Compound & Case & Theory & Remark & Result \\
\hline
amorphous indium-gallium oxide (1:2 In:Ga) & Ga atom (bonded to 5 O; to 6 O without the defect; 2.31 Å from the defect) at an O vacancy (charge 0; the missing O was bonded to 3 Ga; nearest metals Ga at 1.6 Å, Ga at 1.7 Å, Ga at 2.3 Å, Ga at 2.9 Å and Ga at 3.1 Å) & HSE06 on r²SCAN geometries & such values missed their lab check; a learned potential made the glass & ⁷¹Ga quadrupole coupling constant (C_Q) -16.7 MHz \\
amorphous Ga-Zn oxide (Ga:Zn = 2:1) & Ga atom (with a share of the trapped electrons; neighbours O at 1.92, 2.02 and 2.03 Å; nearest metal Zn at 2.49 Å; 3.87 Å from the defect) at an O vacancy holding one H (charge -1; as H on metal; the missing O was bonded to 2 Ga and 1 Zn; nearest metals Ga at 1.7 Å, Zn at 2.0 Å, Ga at 2.5 Å, Zn at 3.0 Å and Ga at 3.1 Å) & HSE06 on r²SCAN geometries & such values missed their lab check; a learned potential made the glass; metals trap two of the electrons & ⁷¹Ga quadrupole coupling constant (C_Q) -33.1 MHz; quadrupole asymmetry parameter η 0.51 \\
non-crystalline Ga$_2$O$_3$ & Ga atom (bonded to 4 O; 3.99 Å from the defect) at an O vacancy holding two H (charge +2; as one H on metal and a hydroxyl; the missing O was bonded to 3 Ga; nearest metals Ga at 1.8 Å, Ga at 1.9 Å, Ga at 2.3 Å, Ga at 3.0 Å and Ga at 3.7 Å) & HSE06 on r²SCAN geometries & such values missed their lab check; a learned potential made the glass; the sign means little, as η is near 1 & ⁷¹Ga quadrupole coupling constant (C_Q) -8.7 MHz \\
amorphous gallium-zinc oxide (5:1 Ga:Zn) & Ga atom (bonded to 4 O at 1.82 to 1.89 Å), pristine, quenched model 6 & r²SCAN with semicore states & such values missed their lab check; a learned potential made the glass; the sign means little, as η is near 1 & ⁷¹Ga quadrupole coupling constant (C_Q) -15.6 MHz \\